We ran HSE06 hybrid DFT on the (010) orthorhombic silicon monotelluride surface in No. 36 (Te termination above Si, from the bulk band edges) and found that its EA is 3.90 eV. We ran HSE06 hybrid DFT on the (010) orthorhombic CdC10N2H8I2 surface in No. 65 (H2I termination above 2 H, from the bulk band edges) and found that its EA is 3.19 eV. When the (01-1) surface of BiMgO(AsO4) in P-1 (ending in O over O, from the bulk band edges) is calculated with r2SCAN meta-GGA, the EA is 4.07 eV. When the (011) orthorhombic CuCrZrS4 surface in No. 74 (half a plane of Cr termination above Cu, from the bulk band edges) is calculated with HSE06 hybrid DFT, the EA is 4.35 eV. When the (01-2) triclinic Gd4Hf3O12 surface in No. 2 (2 O termination above O, from the bulk band edges) is calculated with r2SCAN meta-GGA, the EA is 1.69 eV. We ran r2SCAN+U on the (111) monoclinic iron monoxide surface in No. 15 (O termination above 2 Fe, from the bulk band edges) and found that its EA is 2.18 eV. When the (10-1) monoclinic barium trimolybdate surface in No. 14 (2 O termination above O, Mo, MoO, O, half a plane of O, Ba, O, Mo, 2 O, O, 2 O, O and Mo, pattern: 2 of 2 that end so, from the bulk band edges) is calculated with HSE06 hybrid DFT, the EA is 5.74 eV. We ran HSE06 hybrid DFT on the (100) monoclinic HfSe2S surface in No. 11 (Se termination above Hf, from the bulk band edges) and found that its EA is 4.59 eV. When the (001) surface of Hf2Pd2InSb in I-42d (ending in half a plane of Pd over Hf2InSb, from the bulk band edges) is calculated with r2SCAN meta-GGA, the EA is 3.83 eV. We ran r2SCAN+rVV10 on the (001) monoclinic TeSeO surface in No. 11 (Se termination above Te, from the bulk band edges) and found that its EA is 4.52 eV. When the (11-20) rhombohedral CdGa4P4S surface in No. 160 (CdGa4P4S termination above CdGa4P4S, from the bulk band edges) is calculated with r2SCAN meta-GGA, the EA is 3.62 eV. We ran r2SCAN meta-GGA on the (113) orthorhombic CaAl2Se2S2 surface in No. 66 (CaAl2 termination above S, from the bulk band edges) and found that its EA is 2.51 eV.